Calculated properties

AgPdY(111) surface [Pmma, #51]; r²SCAN; work function: 3.7 eV
Os3Ge7(110) surface [Im-3m, #229]; r²SCAN; work function: 4.6 eV
PtNiGe2(011) surface [P21/m, #11], NSP calculation; r²SCAN; work function: 4.8 eV
Pb3InZr5(10-10) surface [P63/mcm, #193]; r²SCAN; work function: 4.2 eV
Ta2HfC2(011) surface [Immm, #71]; r²SCAN; work function: 3.9 eV
Mg2AgAl [Cmcm], (100) surface; r²SCAN; work function: 3.1 eV
Co6Ge2Si(011) surface [Amm2, #38]; r²SCAN; work function: 4.6 eV
NiNbB2(102) surface [Pnma, #62], NSP calculation; r²SCAN; work function: 3.7 eV